First-principles data

| Crystal | Symmetry | Functional | net magnetic moment μ [μB/atom] |
|---|---|---|---|
| KCd<sub>4</sub>As<sub>3</sub> | P4/mmm | r²SCAN | 0.00 |
| BiSbCl<sub>2</sub> | C2/m | optB86b-vdW | 0.00 |
| LuThSe4 | P4mm | optB86b-vdW | 0.00 |
| double perovskite Cs<sub>2</sub>InSbCl<sub>6</sub> | - | HSE | 0.00 |
| K3Au5Cd2 | Cmmm | r²SCAN | 0.00 |
| defect pyrochlore thallium niobate | - | r²SCAN | 0.00 |
| Y<sub>3</sub>Ge<sub>5</sub> | P-62m | r²SCAN | 0.00 |
| HC(NH<sub>2</sub>)<sub>2</sub>SnBr<sub>3</sub> | Amm2 | r2SCAN+rVV10 | 0.00 |
| CuMnInSe<sub>2</sub> | Cm | r²SCAN | 0.00 |
| LiHgBS<sub>3</sub> | P-6c2 | r2SCAN+rVV10 | 0.00 |
| CuGeAs | P2<sub>1</sub>3 | GGA-PBE | 0.00 |
| Zn<sub>2</sub>In<sub>2</sub>N<sub>3</sub>F | Pmc2<sub>1</sub> | r2SCAN+rVV10 | 0.00 |
| SrIn<sub>4</sub> | I4/m | GGA-PBEsol | 0.00 |
| Ni<sub>2</sub>AlSi | P6<sub>3</sub>/mmc | r²SCAN | 0.00 |
| half-Heusler HfPdSn | - | r²SCAN | 0.00 |
| Lu<sub>2</sub>ZrF<sub>10</sub> | C2/m | r²SCAN | 0.00 |
| tungsten monoboride (WB) | Pnma | r²SCAN | 0.00 |
| Tl<sub>5</sub>Se<sub>3</sub> | R-3m | GGA-PBEsol | 0.00 |
| SnCl<sub>3</sub> | P312 | r²SCAN | 0.00 |
| barium hexafluoroplumbate (BaPbF<sub>6</sub>) | P-1 | r2SCAN+rVV10 | 0.00 |
| Ca<sub>4</sub>BiSe<sub>2</sub>Br | Cmmm | r2SCAN+rVV10 | 0.00 |
| Na2MgF4 | Pbca | r2SCAN+rVV10 | 0.00 |
| Tl3TaS4 | I-43m | r²SCAN | 0.00 |
| InSbTe3 | R3m | r2SCAN+rVV10 | 0.00 |